Calculated properties

Compound & Space group & Case & Theory & Remark & Result \\
\hline
Al2Se5 & Cc & - & PET-MAD-S 1.6+D3(BJ) (machine-learned potential) & - & Voigt–Reuss–Hill shear modulus 13.25 GPa; polycrystalline Young's modulus (Hill) 32.89 GPa; frequency of the highest optical mode at Γ in the computed cell 461.3 cm⁻¹; isotropic Poisson ratio (VRH) 0.241 \\
CuNi9Si2 & P4/mmm & neutral Ni-site vacancy (site 4 of 4), 48-atom supercell, elemental reference states & r2SCAN & doubtful & E_form 1.48 eV \\
AlGa2AsSe3 & Cm & Ge atom occupying an Al lattice site, 1 out of 6 & HSE06 & - & computed largest spacing between adjacent energy levels near the Fermi level 0.822 eV; computed gap between the highest occupied and lowest unoccupied levels 0.000 eV \\
LaIrIn2 & Cmcm & (001) surface, 4.1 Å film & r2SCAN-L & - & electron work function 3.78 eV \\
GaCdAsS & R3m & - & LDA & - & average electron effective mass 0.03 m_0 \\
(110)-oriented NiB surface & I41/amd & film 5.2 angstroms in thickness & r2SCAN+rVV10 & - & near-Fermi-level density of states (DOS, window half-width ≈ 0.2 eV) 0.422 states/eV per atom \\
AlNiRhY2 & - & film with its surfaces parallel to the (100) planes, around 8 Å in thickness, indices relative to the ordered structure's axes, outermost Al exchanged for Zn & PBEsol & - & near-Fermi-level density of states (DOS, window half-width ≈ 0.2 eV) 0.755 states/eV per atom \\
Zn2Ti3O & P4132 & - & r2SCAN & - & volume per atom 13.1 Å^3/atom \\
PtTe & P42/mmc & (101) surface, 3.4 Å film & r2SCAN+SOC & doubtful: it includes the strain energy of another functional's geometry & surface energy γ 0.73 J/m² \\
FeCoNi2Pt4 & I4/mmm & - & r2SCAN & - & near-Fermi-level density of states (DOS, window half-width ≈ 0.4 eV) 0.701 states/eV per atom; spin polarisation in the vicinity of the Fermi level -55.82 %; Voigt–Reuss–Hill shear modulus 74.78 GPa; polycrystalline Young's modulus (Hill) 202.4 GPa; maximum spin magnetic moment on a single atom 3.449 Bohr magnetons; isotropic Poisson ratio (VRH) 0.353 \\
(110)-oriented SnFeRuZr surface & F-43m & film 8.9 angstroms in thickness & HSE06 & - & computed electronic band gap 0.00 eV \\
ordered Mg0.25Cd0.25Zn0.5O & I-4 & Ge atom occupying a Cd lattice site, 1 out of 5 & r2SCAN & doubtful & substitution energy 0.96 eV \\
Cd4Te2SSe & Cm & - & PET-OMat-S (machine-learned potential) & - & polycrystalline transverse sound velocity 1.648 km/s; Debye temperature (elastic) 173.6 K \\
(101)-oriented Al3Co2Fe surface & P4/mmm & film 5.4 angstroms in thickness & HSE06 & - & computed electronic band gap 0.00 eV \\
(001)-oriented Ru2Cr surface & C2/m & film 6.0 angstroms in thickness & r2SCAN & doubtful & electron work function 4.76 eV \\
PtAu2Zn & P4mm & - & BEEF-vdW & - & formation enthalpy -0.20 eV/atom \\
Nb2TiZr2N5 & I4mm & Se atom occupying a N lattice site (next to 2 Nb and 4 Zr), 1 out of 25 & HSE06 & - & near-Fermi-level density of states (DOS, window half-width ≈ 0.4 eV) 0.314 states/eV per atom \\
(11-20)-oriented CuBa2LiP2 surface & P-6m2 & film 10.7 angstroms in thickness & HISS & doubtful: it includes the strain energy of another functional's geometry & surface energy γ 0.77 J/m² \\
(110)-oriented Sc2SbTe surface & P4/mmm & film 5.8 angstroms in thickness & PBEsol & - & surface energy γ 0.49 J/m² \\
LiNbO3-type MgTiO3 & R3c & Br substituting for O, 1 in 24 & optB88-vdW & - & total spin magnetic moment of the cell 0.999 Bohr magnetons; maximum spin magnetic moment on a single atom 0.619 Bohr magnetons \\
Zn4Cd2S2Te3Se & C2 & - & optPBE-vdW & doubtful: it includes the strain energy of another functional's geometry & alloy formation enthalpy from the C222 parent compounds CdZn2STe2 and CdZn2SSe2 7.410 meV atom⁻¹ \\
Sn3In3Se8 & R-3m & neutral interstitial He, calculated in a cell of 28 atoms & r2SCAN & - & near-Fermi-level density of states (DOS, window half-width ≈ 0.4 eV) 0.358 states/eV per atom \\
Al3AuSc2 & R-3m & - & BEEF-vdW & - & near-Fermi-level density of states (DOS, window half-width ≈ 0.4 eV) 0.733 states/eV per atom \\
Ti3Sn & Pm-3m & Ba substituting for Ti, 1 in 24 & vdW-DF3-opt1 & - & substitution energy 2.82 eV \\